First-principles data

Formula & Theory & Remark & Pt-F distance to the leaving ligand in the reactant [Å] & Total Wiberg-Mayer bond order to the leaving ligand & Relaxed force constant of the bond that breaks [N/m] & Bader charge on the leaving ligand in the reactant [e] & Electronic dissociation energy to unrelaxed fragments [kJ/mol] \\
\hline
gas-phase reaction PtF4 → PtF3 + F & PBE0-D3(BJ) & spin-orbit coupling is treated only roughly & 1.865 & 0.60 & 465 & -0.52 & 303 \\